| Compound | Space group | Case | Theory | Remark | Result |
|---|---|---|---|---|---|
| F replacing O in the TiN(001)/m-HfO2(010)/TiN(001) MIM stack | - | distance to the outermost electrode plane 7.3 Å, interface 1, in HfO2 (monoclinic), coordination 3 Hf, sheet density 9.4×10¹³ cm⁻² | HSE06 hybrid DFT | one site in one model; not checked against measurements | defect formation energy at the electrode Fermi level, referenced to F2 and O2 molecules 0.66 eV |
| one tantalum atom on an unsupported, defect-free monolayer of 1T-PtSe2 | - | where the adatom comes to rest | r2SCAN+rVV10 | this method missed its lab check | atom-to-midplane distance of the sheet 0.32 Å |
| product complex of the gas-phase reaction Hf(CH3O)(MeCp)2(CH3) + HOSiH2OSiH2OH → Hf(OSiH2OSiH2OH)(CH3O)(MeCp)(CH3) + MeCpH | - | singlet; second reactant: a molecular model of a pair of neighbouring silanols; surface modeled: silica; MeCpH: 1-methylcyclopentadiene | ωB97X-D3(BJ) | - | entropy relative to the separated reactants at 298 K and 1 bar -190.7 J/(mol K); Hf–O distance for the extra bond between the two reactants 2.47 Å; Mayer bond order of the additional Hf–O bond between the two reactants 0.26; Hirshfeld partial charge summed over the first reactant's atoms 0.20 e |
| fluorinated monoclinic ZrO2(-111) (restructured, F-bearing) after a surface uptake of 3.0 HF nm⁻² | - | removal of one surface atom as ZrF4(g), cell area 1.33 nm² | r2SCAN+rVV10 | not checked against measurements; a rebuilt layer, which a real surface needn't reach; an upper bound | ΔE_removal at the most favorable site found, with any ligands drawn from the surface 2.44 eV |
| an O vacancy with added 2 Cl near the interface of amorphous SiO2 on amorphous InGaZnO4 | - | 0.8 Å into the amorphous InGaZnO4 from interface 1 | HSE06 hybrid DFT | one site in one model; a metastable level; includes a wider rearrangement of the stack; this method missed its lab check | (+1/0) charge transition level above the VBM of amorphous InGaZnO4 1.12 eV |
| SiC | P6_3mc | gallium on the silicon sublattice at the Si core of a basal 30° Shockley partial, 4H polytype, Burgers vector 1/3⟨1-100⟩, line along ⟨11-20⟩, glide plane (0001), core structure: glide set, with its core atoms paired along the line, one defect per 12.3 Å of line | r2SCAN meta-GGA | this method missed its lab check in Si | segregation energy to the dislocation with EF at VBM + 0.44 eV, sign chosen so that positive means attraction 1.67 eV; segregation energy to the dislocation with EF at VBM + 2.44 eV, sign chosen so that positive means attraction 0.31 eV |
| GaP | - | Mo substitutional on Ga (Mo_Ga), q = -1, defect density 1×10²⁰ cm⁻³, without phonon-carrier scattering | HSE06 (partly with r2SCAN force constants) + T-matrix and Boltzmann transport | the same calculation in r2SCAN missed its lab check on dopants that give free carriers; the defect's scattering is probably a little low; from a small supercell, whose images affect the defect strongly | lattice thermal conductivity κL at room temperature including only the force-constant perturbation of the defect 86.9 W/(m·K) |
| an O vacancy with added H near the interface of amorphous Al2O3 on amorphous InGaZnO4 | - | 0.6 Å into the amorphous Al2O3 from interface 1 | r2SCAN meta-GGA | one site in one model; a lower structure may be missing; the passivant doesn't stay bonded at the defect; its depth differs with its charge; not checked against measurements | H binding energy with EF at the valence band edge of a-InGaZnO4 (free-atom reference, positive = bound) 4.47 eV; detachment energy of hydrogen as a free atom when the Fermi level lies at midgap of amorphous InGaZnO4 3.72 eV; binding energy of H relative to a free H atom (positive if bound), Fermi level at the CBM of amorphous InGaZnO4 2.96 eV |
| SiO2/Si(111) stack | - | mean line of the regular Si atoms inside the Si in a stack | PBEsol on HSE06 geometries | one small model of the interface; the frozen core made Si's shifts 12% too large in test molecules | atom-to-atom standard deviation σ of the Si 2p chemical shift (initial state) 0.06 eV |
| amorphous oxide with a metal composition of In:Ga:Zn = 1:1:2 | - | In atom (bonded to 5 O at 2.05 to 2.20 Å), sample 5, generated by quenching, no defect introduced | r2SCAN meta-GGA | such values missed their lab check, which had only other elements; a learned potential made the glass | C_Q (e²qQ/h) of ¹¹⁵In 390 MHz; asymmetry ηQ of the quadrupole coupling tensor 0.23 |
| a-InGaZnO4 cooled at a rate of 3 × 10¹² K/s | - | O atom (bonded to 1 In, 1 Ga and 1 Zn; 2.89 Å from the defect) at interstitial H (charge +1; as a hydroxyl; nearest metals Zn at 2.4 Å, Zn at 2.4 Å, In at 2.5 Å, Ga at 2.6 Å and Ga at 2.9 Å) | LAK on r2SCAN geometries | such values missed their lab check; a learned potential made the glass; includes a lasting rearrangement of the glass | electric quadrupole coupling constant C_Q of the O-17 nucleus 3.30 MHz |
| Hf4Al3 | P6/mmm | - | r2SCAN+rVV10//rev-vdW-DF2 | not checked against measurements | Gf at 200 °C (harmonic phonon calculation) -0.430 eV per atom; Gf at 300 °C (harmonic phonon calculation) -0.426 eV per atom; Gf at 400 °C (harmonic phonon calculation) -0.422 eV per atom |
| NiAl | Pm-3m | Si substitutional on Ni (Si_Ni) | r2SCAN + defect scattering theory | not checked against measurements | dilute-limit defect resistivity per at.% 4.52 μΩ cm per at.% |
| breakdown of Rh(CH2CHCH2)(CO)2 already adsorbed on rhodium (211) into Rh(CH2CHCH2)(CO)* and CO* | - | - | harmonic transition-state theory on r2SCAN+rVV10//rev-vdW-DF2 | the same calculation in rev-vdW-DF2 missed its lab check on barriers; the slab's lower magnetic state isn't used | 200 °C forward rate constant, log10(k/s⁻¹) 11.8; 300 °C forward rate constant, log10(k/s⁻¹) 12.1; 400 °C forward rate constant, log10(k/s⁻¹) 12.2; 300 °C reverse rate constant per site at unit coverages, log10(k/s⁻¹) 7.9; log10 of the reactive uptake coefficient per gas-surface collision at T = 300 °C 0.0 |
| the gas-phase reaction YCl2(NEtMe) → YCl2 + NEtMe | - | - | r2SCAN-D4//PBE0-D3(BJ) | not checked against measurements | BDE_298 349.1 kJ/mol |
| gaseous InH3(OMe2) | - | name: (dimethyl ether)trihydridoindium | ωB97X-D3(BJ) | - | Hirshfeld charge on In 0.31 e; Hirshfeld charge of each terminal hydrogen attached directly to the central indium -0.17 e; Hirshfeld charge on the dimethyl ether ligand 0.20 e |